N12 gives Ni3In (space group #194) (+4.5% biaxial strain in the (11-20) plane) a net spin moment of 0.1 μ_B/atom.
LDA predicts that L21 Co2FeSi has a net spin moment of 1.2 μ_B/atom. When Co2FeSi (Fm-3m) is measured, the saturation moment per atom is 1.49 μB (at 4.2 or 5 K).
GGA-PBEsol predicts that ScRuCo2C (space group #123) (-2% biaxial strain in the (001) plane) has a net spin moment of 0.2 μ_B/atom.
r²SCAN+SOC predicts that AuRh (space group #187) has a net spin moment of 0.5 μ_B/atom.
rMS-RPBEl predicts that Gd3As2Bi (space group #164) has a net spin moment of 3.5 μ_B/atom.
r²SCAN+SOC predicts that nickel trifluoride (space group #221) (on the lattice of TiF3) (remark: doubtful) has a net spin moment of 0.3 μ_B/atom.
vdW-DF-cx gives NbAgCo3Ni (space group #160) (+1.5% biaxial strain in the (0001) plane) a net spin moment of 0.5 μ_B/atom.
r²SCAN+rVV10 gives Heusler Ru2MnGa (space group Fm-3m) (remark: not the ground state) a net spin moment of 0.5 μ_B/atom.
PBEsol+SOC predicts that CoAu2CuSn2 (space group #71) (remark: not the ground state) has a net spin moment of 0.1 μ_B/atom.
r²SCANh predicts that Cs2MoF5 (space group #123) (-0.75% biaxial strain in the (001) plane) (remark: not the ground state) has a net spin moment of 0.4 μ_B/atom.
HSE predicts that ErPdBi (space group #216) has a net spin moment of 1.0 μ_B/atom.
LDA gives Ir2Ni (space group P-3m1) a net spin moment of 0.0 μ_B/atom.
HSE gives HfVTi2S8 (space group #156) (on the lattice of HfZrTi2S8) a net spin moment of 0.1 μ_B/atom.
optB88-vdW gives MnNi (space group #123) (on the lattice of MnCu) a net spin moment of 0.0 μ_B/atom.
HSE predicts that Li2VI3F (space group #71) has a net spin moment of 0.4 μ_B/atom.
HSE predicts that thortveitite-type chromium(II) diphosphate (remark: not the ground state) has a net spin moment of 0.7 μ_B/atom.